Computed values

We ran r2SCAN+rVV10 on fcc Al(111) deposited on rhombohedral YOF(0001) (remark: this method failed a lab check: work of separation) and found that its work of separation W_sep is 0.352 J/m².
We ran r2SCAN+rVV10 on rhombohedral RbLaS2(10-14) deposited on half-Heusler ZrCoBi(100), lattice match 2 and found that its work of separation W_sep is 1.50 J/m², its minimum distance across the interface d_min is 2.39 Å and its interfacial dipole shift is -1.43 eV.